a-SiO$_2$ surface at a coverage of 4.1 OH/nm², band of the antisymmetric C-H stretch of CH3 bonded to N (the lower in wavenumber of 2 such; 2 modes per cell) at the reacting site before the step O-H* + (O)2Hf(C5H5)(NMe2)* → (O)3Hf(C5H5)* + HNMe2 (earlier: HfCp(NMe2)3 binds at O-H and loses NMe2 as HNMe2, then the grafted group loses NMe2 as HNMe2 to another O-H), 1.5 nm² cell by PBEsol (remark: not checked against measurements; one small patch, and a learned potential made the glass) → per-cell infrared absorption intensity for light polarized normal to the surface 23 km/mol
β-Si$_3$N$_4$(0001) with surface densities of 6.0 nm⁻² for NH$_2$ and 6.0 nm⁻² for NH, band of the Si-N stretch of NH2 bonded to Si (mixed with the motion of the slab's own bonds; 3 modes per cell) at the reacting site after the step N-H* + Hf(MeCp)2Me(OMe) → N-Hf(MeCp)2(OMe)* + CH4, 1.5 nm² cell by r2SCAN+rVV10 (remark: not checked against measurements; the product may have lower forms) → per-cell infrared absorption intensity for light polarized normal to the surface 5.4 km/mol
2×1-reconstructed (100) face of silicon with one hydrogen atom chemisorbed on every dimer atom, band of the symmetric N-C stretch of CH2 bonded to C and N (mixed with the C-C stretch of CH3 bonded to C; rock of CH3 bonded to C; the higher in wavenumber of 2 such; one mode per cell) at the reacting site after the step Si-H* + Hf(NEt2)4 → Si-Hf(NEt2)3* + HNEt2, 1.2 nm² cell by r2SCAN+rVV10 (remark: not checked against measurements; the product may have lower forms) → per-cell infrared absorption intensity for light polarized normal to the surface 0.3 km/mol
bare amorphous InGaZnO$_4$, band of the rock of CH3 bonded to Al (the 2nd highest in wavenumber of 4 such; one mode per cell) at the reacting site before the step AlMe2* → AlMe* + Me* (earlier: AlMe3 monomer dissociates at its bond to Me), 1.2 nm² cell by PBEsol (remark: not checked against measurements; one small patch, and a learned potential made the glass) → per-cell infrared absorption intensity for light polarized normal to the surface 15 km/mol
bare monoclinic HfO2(-111), band of the symmetric N-C stretch of CH3 bonded to N (the lower in wavenumber of 2 such; one mode per cell) at the reacting site after the step SiMe2(NMe2)2 → SiMe2(NMe2)* + NMe2*, 1.3 nm² cell by PBEsol (remark: not checked against measurements; the product may have lower forms; rough, from few k-points) → absolute IR intensity A per cell (E ∥ surface, both directions summed) 120 km/mol
adsorbate-free Mo(110), band of the O-C stretch of CH3 bonded to O (one mode per cell) at the reacting site before the step OMe* + H* → MeOH (earlier: MeOH dissociates at a bond to H), 1.1 nm² cell by rev-vdW-DF2 (remark: not checked against measurements) → per-cell infrared absorption intensity for light polarized normal to the surface 46 km/mol
adsorbate-free Ru(0001), band of the symmetric Ru-C stretch of CH bonded to two C and Ru (one mode per cell) at the reacting site after the step RuCp2 → C10H9Ru* + H* (RuCp2 dissociates at a C-H bond of a ring), 1.0 nm² cell by r2SCAN+rVV10 (remark: not checked against measurements; the product may have lower forms) → per-cell infrared absorption intensity for light polarized normal to the surface 2.0 km/mol
hydroxylated α-Al2O3(0001), with 15.3 bridging OH per nm², band of the antisymmetric Si-O stretch of O bonded to two Al and Si (mixed with the rock of CH3 bonded to Si; one mode per cell) at the reacting site after the step O-H* + O-SiMe2(NMe2)* → (O)2SiMe2* + HNMe2 (earlier: SiMe2(NMe2)2 binds at O-H and loses NMe2 as HNMe2), 1.4 nm² cell by PBEsol (remark: not checked against measurements; the product may have lower forms; rough, from few k-points) → absolute IR intensity A per cell (E ∥ surface, both directions summed) 380 km/mol